| Crystal | Space group | Theory | Remark | Result |
|---|---|---|---|---|
| orthorhombic TlAgTe(001) grown on cubic InP(111)A, fit 2 | - | r²SCAN+rVV10 with HSE06 band edges | - | valence-band offset (film minus the substrate) 0.547 eV; conduction-band offset (film minus the substrate) 0.0447 eV |
| TiO2(110) (P4_2/mnm) deposited on zinc-blende BN(110) | - | r²SCAN+rVV10 | - | ideal work of separation 0.377 J/m^2; shortest distance across the interface 1.51 Å; interface dipole -0.848 eV |
| hexagonal ZnMoN2 | P6_3mc, no. 186 | r²SCAN | - | crystal density 7.49 g/cm^3; energy above the lowest-energy combination of other phases 8 meV atom⁻¹; crystal binding energy relative to isolated atoms 4.60 eV/atom |
| Fm-3m BaF2(110) on Pnnm InS(010), fit 4 | - | r²SCAN+rVV10 | - | ideal work of separation 0.462 J/m^2; shortest distance across the interface 2.09 Å; interface dipole -2.29 eV |
| interface between Pd(001) and LaAlO3(10−10) | - | r²SCAN+rVV10 | this method failed a lab check: a work of adhesion's change between two substrates | ideal work of separation 1.28 J/m^2; adhesion work (no more than twice the surface energy of the metal) 1.28 J/m^2; contact angle 113 degrees |
| Fm-3m Al(111) on P63/mmc LaSeF(0001) | - | r²SCAN+rVV10 | this method failed a lab check: work of separation | ideal work of separation 0.523 J/m^2 |
| interface of Cd0.5Zn0.5Se with Cd0.375Mg0.625S0.4375Se0.5625, coherently strained to (001)-oriented InP | - | HSE06+SOC | - | conduction-band offset (second layer minus the first layer) 0.428 eV; valence-band offset (first layer minus the second layer) 0.665 eV; calculated band gap of the first layer 1.75 eV; calculated band gap of the second layer 2.84 eV |
| amorphous ZrO2 with an AlFe metal gate | - | r²SCAN | a learned potential made the glass; this method failed a lab check: effective work function on HfO₂ | effective work function 3.72 eV |
| Fm-3m Au(100) on Fm-3m LaS(100) | - | r²SCAN+rVV10 | - | ideal work of separation 2.19 J/m^2; shortest distance across the interface 3.22 Å; work function of the film minus that of the substrate 3.19 eV |
| MoSeS on Mo0.5W0.5Se2 | - | r²SCAN+rVV10 with HSE06 band edges | this method failed a lab check: barrier for holes | valence-band offset (bottom layer minus the top layer) 0.831 eV |
| cubic VFeSb(110) deposited on triclinic HfZrO4(101) [baddeleyite (-101)] | - | r²SCAN+rVV10 | - | ideal work of separation 1.52 J/m^2; shortest distance across the interface 1.83 Å; interface dipole 0.728 eV |
| hexagonal MoSe2(0001) deposited on rhombohedral Bi2GeTe4(0001) | - | r²SCAN+rVV10 | - | ideal work of separation 0.272 J/m^2; shortest distance across the interface 3.57 Å; interface dipole 0.0287 eV |